Computed values

Cadmium at the indium position in rhombohedral InSrB₂O₆ (space group R-3, No. 148) (sublattice concentration 1/4) was studied in HSE06, where its energy of substitution equals 3.35 eV. Platinum at the gold position in orthorhombic Zn₂Cu₅Au (space group Pbam, No. 55) (sublattice concentration 1/4) was studied in SevenNet-l3i5 (machine-learned potential), where its energy of substitution equals -0.68 eV. Within r2SCAN, nitrogen at the oxygen position in orthorhombic La₅Si₃O (space group Fmmm, No. 69) (sublattice concentration 1/4) is found to have an energy of substitution of 3.09 eV. Within PET-OMat-S (machine-learned potential), manganese at the vanadium position (site 4 of 4) in trigonal Mo₃V₈Hf (space group P3m1, No. 156) (sublattice concentration 1/24) is found to have an energy of substitution of -0.46 eV. Al substituting for Co in a sheet of CoPtSe4 (1 in 6) was studied in SevenNet-l3i5 (machine-learned potential), where its energy of substitution equals -1.45 eV. Within PBEsol, S substituting for Se in Cu2CdSiSe4 (space group I-42m) (1 in 16) is found to have an energy of substitution of -0.32 eV. Nickel at the iron position in tetragonal Rh₆FeNb (space group P4/mmm, No. 123) (sublattice concentration 1/4) was studied in PBEsol, where its energy of substitution equals 0.54 eV. Bi substituting for Mo (site 1 of 2) in WMoSeTe3 (space group P3m1) (1 in 6) was studied in r2SCAN (remark: doubtful: it includes the strain energy of another functional's geometry), where its energy of substitution equals 3.97 eV. Within SevenNet-0 (machine-learned potential), antimony at the zinc position in tetragonal ZnBaSe₂ (space group P4₂/m, No. 84) (sublattice concentration 1/8) is found to have an energy of substitution of 0.99 eV. Sodium at the zinc position (site 2 of 8) in trigonal ZnS (space group P3m1, No. 156) (sublattice concentration 1/24) was studied in MS0 (remark: doubtful: it includes the strain energy of another functional's geometry), where its energy of substitution equals 1.08 eV. Indium at the cadmium position (site 2 of 5) in orthorhombic ZnCd₇S₈ (space group Amm2, No. 38) (sublattice concentration 1/14) was studied in LDA (remark: doubtful: it includes the strain energy of another functional's geometry), where its energy of substitution equals 0.65 eV. Tantalum at the scandium position in NaCl-type ScSe (sublattice concentration 1/16) was studied in r2SCAN-L (remark: doubtful: it includes the strain energy of another functional's geometry), where its energy of substitution equals 3.41 eV. Lead at the thallium position (site 1 of 2) in orthorhombic Tl₃FrI₄ (space group Cmmm, No. 65) (sublattice concentration 1/12) was studied in HSE06, where its energy of substitution equals 1.86 eV. Within HSE06, Br substituting for Se (site 1 of 2) in BeCdSe2 (space group Pmc21) (1 in 16) (remark: doubtful: it includes the strain energy of another functional's geometry) is found to have an energy of substitution of 2.07 eV. Within HSE06, bismuth at the palladium position in cubic PdSe₂ (space group Pa-3, No. 205) (sublattice concentration 1/8) (remark: doubtful: it includes the strain energy of another functional's geometry) is found to have an energy of substitution of 0.98 eV. Within BEEF-vdW, Al substituting for Nb in LiNbO2 (space group P63/mmc) (1 in 8) is found to have an energy of substitution of 2.04 eV. Within rVV10, Ge substituting for Al in HfNb2Al2 (space group P4/mbm) (1 in 12) (remark: doubtful: it includes the strain energy of another functional's geometry) is found to have an energy of substitution of -0.51 eV. Hafnium at the zirconium position (site 2 of 2) in monoclinic Zr₃Sr₂O₈ (space group C2/m, No. 12) (sublattice concentration 1/6) was studied in LDA (remark: doubtful: it includes the strain energy of another functional's geometry), where its energy of substitution equals -0.37 eV. Within HSE06, carbon at the nitrogen position in hexagonal V₄N₂PAs (space group P-6m2, No. 187) (sublattice concentration 1/8) is found to have an energy of substitution of 0.42 eV. Within PBEsol, iridium at the platinum position (next to 6 Fe, 6 Mn, 1 Pd and 1 Pt) in orthorhombic PdPt₂Fe₆Mn₃ (space group Pmm2, No. 25) (sublattice concentration 1/4) is found to have an energy of substitution of 0.22 eV. Within r2SCAN, germanium at the aluminum position in tetragonal Al₂CuCoRh₂Ti₂ (space group P-4m2, No. 115) (sublattice concentration 1/8) is found to have an energy of substitution of 0.76 eV. Within SCAN, cadmium at the lithium position in rhombohedral Pb₂AlLiO₆ (space group R3, No. 146) (sublattice concentration 1/4) (remark: doubtful: it includes the strain energy of another functional's geometry) is found to have an energy of substitution of 1.76 eV. Silicon at the gallium position in tetragonal AlGaIn₂As₄ (space group I-42m, No. 121) (sublattice concentration 1/5) was studied in PET-OMat-S (machine-learned potential), where its energy of substitution equals 0.89 eV. Indium at the cadmium position (site 2 of 3) in triclinic Zn₃Cd₃SeTe₅ (space group P1, No. 1) (sublattice concentration 1/6) was studied in PBEsol (remark: doubtful), where its energy of substitution equals 0.80 eV.